Hf2ZrSSe5 (No. 8), -1% biaxial strain in the (001) plane by HSE06+D3 → lattice constant a 6.391 Å, lattice constant b 11.06 Å, lattice constant c 6.311 Å, density 6.513 g/cm³, mean distance to the nearest neighbour 2.596 Å, shortest distance from Hf to its first shell of neighbours 2.521 Å
Sc3GaN4 (No. 139), at 2.5 GPa by r2SCAN → lattice constant a 4.453 Å, lattice constant c 8.812 Å, density 4.953 g/cm³, mean distance to the nearest neighbour 2.194 Å, shortest distance from N to its first shell of neighbours 2.172 Å, longest distance from N to its first shell of neighbours 2.234 Å
ScGaAl2N4 (No. 156), at 1.5 GPa by r2SCAN → lattice constant a 3.208 Å, lattice constant c 10.37 Å, density 4.035 g/cm³, mean distance to the nearest neighbour 1.926 Å, shortest distance from N to its first shell of neighbours 1.890 Å, longest distance from N to its first shell of neighbours 2.153 Å
CsRbGeBr4 (No. 107), +2% biaxial strain in the (110) plane by r2SCAN → lattice constant a 5.500 Å, lattice constant c 18.03 Å, density 3.722 g/cm³, mean distance to the nearest neighbour 3.024 Å, shortest distance from Br to its first shell of neighbours 2.722 Å, longest distance from Br to its first shell of neighbours 2.987 Å
CdHg2ZnTe4 (No. 82) by r2SCAN → lattice constant a 6.449 Å, lattice constant c 12.90 Å, density 6.744 g/cm³, mean distance to the nearest neighbour 2.726 Å
In2PSb (No. 122) by r2SCAN → lattice constant a 6.236 Å, lattice constant c 12.38 Å, density 5.275 g/cm³, mean distance to the nearest neighbour 2.639 Å
SrPbTe2 (No. 166) by r2SCAN → lattice constant a 4.687 Å, lattice constant c 23.04 Å, density 6.250 g/cm³, mean distance to the nearest neighbour 3.307 Å
ScHfNO2 (No. 24) by HSE06 → lattice constant a 5.359 Å, lattice constant b 5.671 Å, lattice constant c 7.989 Å, density 7.372 g/cm³, mean distance to the nearest neighbour 2.064 Å
PNO (No. 24) by r2SCAN → lattice constant a 4.446 Å, lattice constant b 4.773 Å, lattice constant c 7.024 Å, density 2.717 g/cm³, mean distance to the nearest neighbour 1.574 Å
Sc3GaAlN5 (No. 160) by r2SCAN → lattice constant a 3.311 Å, lattice constant c 41.10 Å, density 3.851 g/cm³, mean distance to the nearest neighbour 2.001 Å, shortest distance from N to its first shell of neighbours 1.885 Å, longest distance from N to its first shell of neighbours 2.119 Å
PdAl2 (No. 225) by r2SCAN → lattice constant a 5.902 Å, density 5.181 g/cm³, mean distance to the nearest neighbour 2.556 Å, shortest distance from Pd to its first shell of neighbours 2.556 Å, longest distance from Pd to its first shell of neighbours 2.556 Å
AgGaSTe (No. 24) by r2SCAN → lattice constant a 5.863 Å, lattice constant b 6.286 Å, lattice constant c 11.16 Å, density 5.444 g/cm³, mean distance to the nearest neighbour 2.463 Å